First-principles data

r²SCAN+rVV10//rev-vdW-DF2 predicts that Mo(CO) bound to the silicon-terminated (10$\bar{1}$1) face of hexagonal-phase MoSi$_{2}$ (remark: the same calculation in rev-vdW-DF2 missed its lab check) has a formation energy w.r.t. Mo(s) + CH$_{4}$(g) + H$_{2}$O(g) + H$_{2}$(g) of 2.35 eV.
RPBE//rev-vdW-DF2 predicts that Ru(cyclo[CH2CHCHCHCHCH])(CO)3 adsorbed on Ru/Si-terminated CsCl-type RuSi(110) (remark: the same calculation in rev-vdW-DF2 missed its lab check) has a formation energy w.r.t. Ru(s) + CH$_{4}$(g) + H$_{2}$O(g) + H$_{2}$(g) of 13.85 eV.
RPBE//rev-vdW-DF2 predicts that surface-bound PH on PtSi (011) in the b < a < c axis setting, Si-terminated (remark: the same calculation in rev-vdW-DF2 missed its lab check) has a reaction energy of formation from gaseous PH$_{3}$ and gaseous H$_{2}$ of -0.20 eV.
HISS gives an O-vacancy defect near the SiO$_{2}$–4H-SiC(11$\bar{2}$0) interface (2.2 Å into the amorphous SiO2 from interface 2, at a site bonded to 2 Si, Fermi level at the VBM of 4H-SiC, against O2 molecules) (remark: one site in one model; not checked against measurements) a ΔH$_{f}$ (q = +1) of 7.36 eV and a ΔH$_{f}$ (q = 0) of 6.21 eV.
rev-vdW-DF2 gives CCHCHCHCCC on Al/Ni-terminated NiAl(110) (remark: this method missed its lab check) a reaction energy of formation from gaseous CH$_{4}$ and gaseous H$_{2}$ of 10.23 eV.
HISS predicts that oxygen vacancy near the a-Al$_{2}$O$_{3}$/a-InGaZnO$_{4}$ interface (0.6 Å into the amorphous Al2O3 from interface 1, at a site bonded to 3 Al, Fermi level at the VBM of amorphous InGaZnO4, against O2 molecules) (remark: one site in one model; not converged with the cell's size; a lower structure may be missing; not checked against measurements) has a ΔH$_{f}$ (q = +2) of -3.08 eV.
HISS predicts that an interstitial O2 molecule in amorphous Ga-Zn oxide (Ga:Zn = 1:1) (at a site beside a void where it rests at charge 0 as a triplet O2 molecule, with O bonded to no metal, and O bonded to no metal, Fermi level at the conduction band minimum, against O2 gas) (remark: a learned potential made the glass; not checked against measurements, and a related check on crystals missed; without dispersion; one site in one model) has a charged-state formation energy (q = 0) of 0.72 eV, a charged-state formation energy (q = -1) of -0.67 eV and a charged-state formation energy (q = -2) of -2.10 eV.
RPBE//rev-vdW-DF2 predicts that Zn(acac) adsorbed on Ir(111) (acac: acetylacetonate) (remark: the same calculation in rev-vdW-DF2 missed its lab check) has a formation energy w.r.t. Zn(s) + CH$_{4}$(g) + H$_{2}$O(g) + H$_{2}$(g) of 5.86 eV.
RPBE//rev-vdW-DF2 predicts that CNH(ads) on Ru(10$\bar{1}$5) (remark: the same calculation in rev-vdW-DF2 missed its lab check) has a formation energy w.r.t. CH$_{4}$(g) + NH$_{3}$(g) + H$_{2}$(g) of 1.17 eV.
rev-vdW-DF2 predicts that CHCCHCCH(ads) on Mo(321) (remark: this method missed its lab check) has a reaction energy of formation from gaseous CH$_{4}$ and gaseous H$_{2}$ of 3.71 eV.
RPBE//rev-vdW-DF2 predicts that cyclo[CCHCHCHCHCH] adsorbed on Si-terminated C49-TiSi2(021) (axes a < c < b) (remark: the same calculation in rev-vdW-DF2 missed its lab check) has a reaction energy of formation from gaseous CH$_{4}$ and gaseous H$_{2}$ of 7.44 eV.
rev-vdW-DF2 predicts that adsorbed cyclo[C(CH$_{2}$CH$_{3}$)CH$_{2}$CH$_{2}$CHCH] on the Ni-terminated δ-Ni$_{2}$Si(100) surface (axes b < a < c) (remark: this method missed its lab check) has a reaction energy of formation from gaseous CH$_{4}$ and gaseous H$_{2}$ of 4.88 eV.
optB88-vdW//rev-vdW-DF2 gives WHOF$_{3}$(ads) on W(110) (remark: the same calculation in rev-vdW-DF2 missed its lab check; some starts fell apart, so it may be short-lived) a formation energy w.r.t. W(s) + HF(g) + H$_{2}$O(g) + H$_{2}$(g) of -4.65 eV.
rev-vdW-DF2 gives the Mo$_{2}$N(001) slab (β phase, Mo/N termination) with MoO(NH)Cl adsorbed (remark: this method missed its lab check) a reaction energy of formation from solid molybdenum and the gases HCl, NH$_{3}$, H$_{2}$O and H$_{2}$ of -2.92 eV.
DD-PBE0 gives fluorine substituting for oxygen in amorphous indium zinc oxide with In:Zn = 1:2 (at an O site originally bonded to Zn at 1.95 Å, In at 2.15 Å, In at 2.23 Å, Zn at 2.46 Å, In at 2.48 Å, Fermi level at the conduction band minimum, against ½F2 and ½O2) (remark: a learned potential made the glass; not checked against measurements; one site in one model) a charged-state formation energy (q = +1) of -1.04 eV and a charged-state formation energy (q = -1) of 1.26 eV.
HSE predicts that H_i point defect near the interface of a-ZrO$_{2}$ on a-Al$_{2}$O$_{3}$ (2.7 Å into the amorphous Al2O3 from interface 1, bonded to 1 O at charge +1, bonded to 1 Al at charge -1, Fermi level at the VBM of amorphous ZrO2, against H2 molecules) (remark: one site in one model; not checked against measurements) has a ΔH$_{f}$ (q = +1) of -3.37 eV, a ΔH$_{f}$ (q = 0) of 2.51 eV and a ΔH$_{f}$ (q = -1) of 4.89 eV.
RPBE//rev-vdW-DF2 gives CHNH adsorbed on Ni/Si-terminated NiSi(010) (axes b < a < c) (remark: the same calculation in rev-vdW-DF2 missed its lab check) a formation energy w.r.t. CH$_{4}$(g) + NH$_{3}$(g) + H$_{2}$(g) of 1.45 eV.
optB88-vdW//rev-vdW-DF2 predicts that Zn(Me-amd) adsorbed on Rh(111) (Me-amd: N,N'-dimethylacetamidinate) (remark: the same calculation in rev-vdW-DF2 missed its lab check) has a formation energy w.r.t. Zn(s) + CH$_{4}$(g) + NH$_{3}$(g) + H$_{2}$(g) of 2.50 eV.
optB88-vdW//rev-vdW-DF2 gives CH2CN adsorbed on Si-terminated CoSi2(111) (remark: the same calculation in rev-vdW-DF2 missed its lab check) a formation energy w.r.t. CH$_{4}$(g) + NH$_{3}$(g) + H$_{2}$(g) of 3.03 eV.
HSE predicts that a single H atom trapped in an O vacancy in low-density amorphous InGaZnO$_{4}$ (4.75 g cm⁻³) (mean over 5 sites with 2 In + 1 Ga around the site, Fermi level at the conduction band minimum, against ½O2 and ½H2) (remark: a learned potential made the glass; not checked against measurements; some of its traps are shallow in r2SCAN, and may ionise in a larger cell) has a charged-state formation energy (q = -1) of 3.80 eV.
optB88-vdW//rev-vdW-DF2 predicts that Ta((CH3)3CN)(NH3) adsorbed on N-terminated ε-TaN(10-11) (remark: the same calculation in rev-vdW-DF2 missed its lab check) has a formation energy w.r.t. Ta(s) + CH$_{4}$(g) + NH$_{3}$(g) + H$_{2}$(g) of 0.30 eV.
r²SCAN+rVV10//rev-vdW-DF2 gives Hf(NH$_{2}$)(HI)I$_{2}$ on Hf/N-terminated HfN(100) (remark: the same calculation in rev-vdW-DF2 missed its lab check; the program warned about an electronic state) a formation energy w.r.t. Hf(s) + HI(g) + NH$_{3}$(g) + H$_{2}$(g) of -7.74 eV.
DD-PBE0 predicts that interstitial fluorine in amorphous indium zinc oxide (In:Zn = 1:5) (at a site where it rests at charge -1 as a fluoride ion, with F bonded to Zn at 1.99 Å, Zn at 2.01 Å, Zn at 2.17 Å, Fermi level at the conduction band minimum, against ½F2) (remark: a learned potential made the glass; not checked against measurements; one site in one model; includes a lasting rearrangement of the glass) has a charged-state formation energy (q = -1) of -3.77 eV.
r²SCAN predicts that the Al vacancy on fcc Al(331) (in a larger cell of 135 sites, ideal cut) (remark: not checked against measurements) has a formation energy relative to the bulk of 0.16 eV.
rev-vdW-DF2 gives Al(CH3)I adsorbed on Al-terminated θ-CuAl2(001) (remark: this method missed its lab check) a formation energy w.r.t. Al(s) + CH$_{4}$(g) + HI(g) + H$_{2}$(g) of -1.47 eV.
r²SCAN+rVV10//rev-vdW-DF2 gives Ti(CH3NCH2)(N(CH3)2)2Cp adsorbed on Si-terminated TiSi(210) (axes b < c < a) (remark: the same calculation in rev-vdW-DF2 missed its lab check; some starts fell apart, so it may be short-lived) a formation energy w.r.t. Ti(s) + CH$_{4}$(g) + NH$_{3}$(g) + H$_{2}$(g) of 9.91 eV.
r²SCAN+rVV10//rev-vdW-DF2 predicts that NH2 adsorbed on N/Ti-terminated TiN(100) (remark: the same calculation in rev-vdW-DF2 missed its lab check) has a reaction energy of formation from gaseous NH$_{3}$ and gaseous H$_{2}$ of -0.47 eV.
optB88-vdW//rev-vdW-DF2 gives adsorbed cyclo[C(CHCH$_{3}$)CCCHCH] on the Si-terminated NiSi$_{2}$(111) surface (remark: the same calculation in rev-vdW-DF2 missed its lab check) a reaction energy of formation from gaseous CH$_{4}$ and gaseous H$_{2}$ of 7.54 eV.
r²SCAN predicts that fluorine substituting for oxygen in amorphous indium gallium oxide with In:Ga = 1:2 (at an O site originally bonded to Ga at 1.78 Å, In at 2.05 Å, In at 2.12 Å, Fermi level at the conduction band minimum, against ½F2 and ½O2) (remark: a learned potential made the glass; not checked against measurements; one site in one model; in a larger cell the conduction band may take its electrons; includes a lasting rearrangement of the glass) has a charged-state formation energy (q = -1) of 0.25 eV.
r²SCAN predicts that O_i point defect near the interface of a-Al$_{2}$O$_{3}$ on a-InGa$_{3}$Zn$_{2}$O$_{8}$ (0.9 Å into the amorphous InGa3Zn2O8 from interface 2, bonded to 1 Al + 1 Ga + 1 O at charge +2, bonded to 1 Ga + 1 In + 1 Zn at charge -2, Fermi level at the VBM of amorphous InGa3Zn2O8, against O2 molecules) (remark: one site in one model; includes a wider rearrangement of the stack; the defect moves or rebonds away from this site; not converged with the cell's size; its depth differs with its charge; not checked against measurements) has a ΔH$_{f}$ (q = -1) of 1.58 eV and a ΔH$_{f}$ (q = -2) of 2.03 eV.
r²SCAN+rVV10//rev-vdW-DF2 gives Cp adsorbed on Co(0001) (remark: the same calculation in rev-vdW-DF2 missed its lab check) a reaction energy of formation from gaseous CH$_{4}$ and gaseous H$_{2}$ of 4.96 eV.
r²SCAN predicts that H interstitial near the Si(001) interface with Si$_{3}$N$_{4}$ (0.3 Å into the Si from interface 2, bonded to 1 N at charge +1, bonded to 1 N at charge -1, Fermi level at the VBM of Si, against H2 molecules) (remark: one site in one model; the H stays a proton, with its electrons on the stack's own atoms; not checked against measurements) has a ΔH$_{f}$ (q = 0) of 0.49 eV and a ΔH$_{f}$ (q = -1) of 1.46 eV.